First-principles data

Q: What does ωB97M-V//ωB97X-D3(BJ) give for the gas-phase dissociative ionization e⁻ + Ta(OMe)2 → Ta(OMe)⁺ + OCH3 + 2 e⁻ (remark: not checked against measurements; a ground state's spin is unsure)?
A: The thermodynamic threshold (T = 0 K) is 12.07 eV.

Q: What does ωB97M-V//ωB97X-D3(BJ) give for the gas-phase dissociative electron attachment e⁻ + GaMe3(PH3) → GaMe3⁻ + PH3 (remark: not checked against measurements)?
A: The thermodynamic threshold (T = 0 K) is 0.45 eV.

Q: What does ωB97M-V//ωB97X-D3(BJ) give for the gas-phase ion-pair formation e⁻ + HfCp2Cl → HfCpCl⁺ + Cp⁻ + e⁻ (remark: not checked against measurements)?
A: The thermodynamic threshold (T = 0 K) is 9.30 eV.

Task: estimate the CCSD(T)//ωB97X-D3(BJ) result for the electron-induced dipolar dissociation of gaseous C2HCl3 into Cl⁻ and rearranged CCl2CH⁺ (parent molecule: trichloroethylene) (remark: not checked against measurements).
Answer: thermodynamic threshold (T = 0 K) 8.97 eV

Q: What does r2SCAN-D4//ωB97X-D3(BJ) give for the gas-phase dissociative ionization e⁻ + 1-C6H12 → CH2CHCH2CH2CH2⁺ (rearranged) + CH3 + 2 e⁻ (parent molecule: 1-hexene)?
A: The thermodynamic threshold (T = 0 K) is 10.20 eV.

Task: estimate the ωB97M-V//ωB97X-D3(BJ) result for the gas-phase dissociative electron attachment e⁻ + W(NtBu)(NMe2)2 → W(NMe2)2 + NtBu⁻ (remark: not checked against measurements; a ground state's spin is unsure).
Answer: thermodynamic threshold (T = 0 K) 5.39 eV

Task: estimate the PBE0-D3(BJ)//ωB97X-D3(BJ) result for the gas-phase dissociative electron attachment e⁻ + APTES → CH3CH2OSi(OCH2CH3)CH2CH2CH2NH2⁻ + OEt (parent molecule: (3-aminopropyl)triethoxysilane) (remark: not checked against measurements; a structure keeps a stray imaginary mode).
Answer: thermodynamic threshold (T = 0 K) 3.69 eV

Task: estimate the r2SCAN-D4//ωB97X-D3(BJ) result for the gas-phase dissociative ionization e⁻ + Mg(iPr-amd) → Mg + iPr-amd⁺ (rearranged) + 2 e⁻ (iPr-amd: N,N'-diisopropylacetamidinato) (remark: not checked against measurements).
Answer: thermodynamic threshold (T = 0 K) 8.33 eV

Q: What does r2SCAN-D4//ωB97X-D3(BJ) give for the gas-phase dissociative electron attachment e⁻ + Ta(NEt2)2 → Ta(NEt2) + NEt2⁻ (remark: not checked against measurements)?
A: The thermodynamic threshold (T = 0 K) is 3.26 eV.

Q: What does B2GP-PLYP-D3(BJ)//ωB97X-D3(BJ) give for the dissociation of an isolated ReS2 molecule into ReS and S⁻ upon capture of a free electron (remark: not checked against measurements; a ground state's spin is unsure)?
A: The thermodynamic threshold (T = 0 K) is 3.30 eV.

Task: estimate the CCSD(T)//ωB97X-D3(BJ) result for the gas-phase EI fragmentation pathway RuHF + e⁻ → RuH + F⁺ + 2e⁻ (remark: not checked against measurements; a ground state's spin is unsure).
Answer: thermodynamic threshold (T = 0 K) 21.82 eV

Task: estimate the PBE0-D3(BJ)//ωB97X-D3(BJ) result for the gas-phase dissociative electron attachment e⁻ + SbCl2(OEt) → SbCl(OEt) + Cl⁻ (remark: not checked against measurements).
Answer: thermodynamic threshold (T = 0 K) 0.03 eV

Q: What does PBE0-D3(BJ)//ωB97X-D3(BJ) give for the gas-phase dissociative ionization e⁻ + AsH2(SiMe3) → AsH2 + SiMe3⁺ + 2 e⁻ (remark: not checked against measurements)?
A: The thermodynamic threshold (T = 0 K) is 9.14 eV.

Q: What does B2GP-PLYP-D3(BJ)//ωB97X-D3(BJ) give for the gas-phase ion-pair formation e⁻ + GaMe2(OMe) → GaMe2⁺ + OCH3⁻ + e⁻ (remark: not checked against measurements)?
A: The thermodynamic threshold (T = 0 K) is 8.50 eV.

Task: estimate the r2SCAN-D4//ωB97X-D3(BJ) result for the gas-phase dissociative electron attachment e⁻ + 4-MeOC6H4NH2 → C7H7O⁻ (SMILES COc1cc[c]cc1) + NH2 (parent molecule: 4-methoxyaniline) (remark: not checked against measurements).
Answer: thermodynamic threshold (T = 0 K) 3.29 eV

Task: estimate the PBE0-D3(BJ)//ωB97X-D3(BJ) result for the reaction FeCl2(CO)4(g) + e⁻ → FeCl2(CO)3⁻(g) + CO⁺(g) + e⁻ (remark: not checked against measurements).
Answer: thermodynamic threshold (T = 0 K) 11.86 eV

Q: What does PBE0-D3(BJ)//ωB97X-D3(BJ) give for the EI fragmentation PtBr(CO) + e⁻ → [CO]⁺ + PtBr + 2e⁻ (gas phase) (remark: not checked against measurements)?
A: The thermodynamic threshold (T = 0 K) is 16.74 eV.

Q: What does CCSD(T)//ωB97X-D3(BJ) give for the gas-phase dissociative ionization e⁻ + CMe4 → tBu⁺ + CH3 + 2 e⁻ (parent molecule: neopentane)?
A: The thermodynamic threshold (T = 0 K) is 10.51 eV.

Task: estimate the B2GP-PLYP-D3(BJ)//ωB97X-D3(BJ) result for the gas-phase ion-pair formation e⁻ + HNEt2 → CH3CH2NHCH2CH2⁺ (rearranged) + H⁻ + e⁻ (parent molecule: diethylamine) (remark: not checked against measurements).
Answer: thermodynamic threshold (T = 0 K) 8.43 eV

Q: What does ωB97M-V//ωB97X-D3(BJ) give for the gas-phase dissociative electron attachment e⁻ + Ga(hfac) → Ga + hfac⁻ (hfac: hexafluoroacetylacetonato) (remark: not checked against measurements)?
A: The thermodynamic threshold (T = 0 K) is 0.58 eV.

Task: estimate the B2GP-PLYP-D3(BJ)//ωB97X-D3(BJ) result for the gas-phase dissociative electron attachment e⁻ + EtCHO → C2H5 + HCO⁻ (parent molecule: propanal) (remark: not checked against measurements).
Answer: thermodynamic threshold (T = 0 K) 3.23 eV

Task: estimate the B2GP-PLYP-D3(BJ)//ωB97X-D3(BJ) result for the dissociation of an isolated TaCl4(OAc) molecule into TaCl3(OAc) and Cl⁻ upon capture of a free electron (remark: not checked against measurements).
Answer: thermodynamic threshold (T = 0 K) 0.49 eV

Task: estimate the r2SCAN-D4//ωB97X-D3(BJ) result for the gas-phase dissociative ionization e⁻ + Si(OH)2(OMe) → Si(OH)(OMe) + OH⁺ + 2 e⁻ (remark: not checked against measurements).
Answer: thermodynamic threshold (T = 0 K) 16.57 eV

Task: estimate the ωB97M-V//ωB97X-D3(BJ) result for the gas-phase dissociative ionization e⁻ + SiMeI3 → SiMeI2 + I⁺ + 2 e⁻ (remark: not checked against measurements).
Answer: thermodynamic threshold (T = 0 K) 13.36 eV